First-principles data

ordered WS₀.₅Se₁.₅ (space group P3̄m1) / PBE+D3(BJ) / crystallographic density Dx 9.171 g/cc / average nearest-neighbour interatomic distance 2.493 Å / a-axis length 3.246 Å / cell length c 25.26 Å / average of the 6 shortest interatomic distances from the W site 2.503 Å
CdPbSe2 (space group R-3m) / MACE-MPA-0 (machine-learned potential) (remark: without LO-TO splitting) / ω_max(Γ) 140 cm^-1
Eu₂NdPd₂ (space group R3̄) / PBE+U / cell volume per atom 29 Å^3/atom
Hf₂S₆Ti (space group P3̄m1), under biaxial strain of +1.6% in the (0001) plane / PBE+D3(BJ) / a-axis length 3.586 Å / cell length c 16.91 Å / crystallographic density Dx 5.263 g/cc / average nearest-neighbour interatomic distance 2.510 Å / d_min(Ti–first shell) 2.462 Å / maximum first-shell Ti–neighbour separation r_max 2.462 Å
Co₂FeNi (space group P4/mmm), under biaxial strain of +1.2% in the (001) plane / SevenNet-0 (machine-learned potential) / strain energy per atom 3.418 meV per atom / direction-averaged in-plane stress σip (positive for tension) 4.071 GPa
BaFe₂O₈Si₂ (space group P3̄c1) / PBE+U / cell volume per atom 16 Å^3/atom
rhombohedral BTO / DFT-PBEsol / structural energy difference relative to the Amm2 form -0.33 meV per atom
ordered GaP₀.₅Sb₀.₅ (space group R3m), under biaxial strain of -1.2% in the (112̄0) plane / PET-MAD-S 1.6 (machine-learned potential) / cell volume per atom 24 Å^3/atom